Computed values

According to r²SCAN on HSE06 geometries, a Mg atom occupying a Hf lattice site complexed with a Ti atom occupying a Hf lattice site in monoclinic HfO<sub>2</sub> (charge -1, spin 1/2, about C1 symmetry, nucleus: O with 3 Hf at 2.03 to 2.16 Å, 2.9 Å from the atom with the most spin) (remark: this charge is never the stable one; in a test radical the isotropic part was over 25% off the all-electron value) has a Fermi contact hyperfine coupling a<sub>iso</sub> of ¹⁷O of -5.72 MHz and a ¹⁷O dipolar hyperfine coupling T (A∥ = a<sub>iso</sub> + 2T) of -5.88 MHz. According to HSE, an Ir atom occupying a Zr lattice site in monoclinic ZrO<sub>2</sub> (charge 0, spin 1/2, about C1 symmetry, nucleus: O with 1 Ir at 2.07 Å and 3 Zr at 2.19 to 2.32 Å, 2.07 Å from the atom with the most spin) has a Fermi contact hyperfine coupling a<sub>iso</sub> of ¹⁷O of -10.8 MHz, a ¹⁷O dipolar hyperfine coupling T (A∥ = a<sub>iso</sub> + 2T) of -8.56 MHz, a C<sub>Q</sub>(¹⁷O) of -4.24 MHz, an EFG asymmetry (V<sub>xx</sub> − V<sub>yy</sub>)/V<sub>zz</sub> of 0.33, a spin-up minus spin-down electron count in the atom's Voronoi cell of 0.048 electrons and a s contribution to the site's PAW-sphere spin magnetisation of 0.001 electrons. According to HSE, a Ru atom occupying an Al lattice site in corundum (Al<sub>2</sub>O<sub>3</sub>) (charge 0, spin 1/2, about C3 symmetry, nucleus: O with 4 Al at 1.84 to 1.99 Å, 4.38 Å from the atom with the most spin, mean of 3 alike) has a Fermi contact hyperfine coupling a<sub>iso</sub> of ¹⁷O of -1.31 MHz, a ¹⁷O dipolar hyperfine coupling T (A∥ = a<sub>iso</sub> + 2T) of -0.36 MHz, a C<sub>Q</sub>(¹⁷O) of 2.25 MHz, an EFG asymmetry (V<sub>xx</sub> − V<sub>yy</sub>)/V<sub>zz</sub> of 0.32, a spin-up minus spin-down electron count in the atom's Voronoi cell of 0.001 electrons and a p contribution to the site's PAW-sphere spin magnetisation of 0.001 electrons.